Calculated properties

When the (11-20) rhombohedral CdZnSSe surface (space group No. 160) (film 4.0 angstroms in thickness) is calculated with GGA-PBE, the IP is 6.03 eV.
We ran r²SCAN+D4 on rhombohedral MgSbSe₃ (space group No. 148) and found that its volume is 26.8 Å3/atom.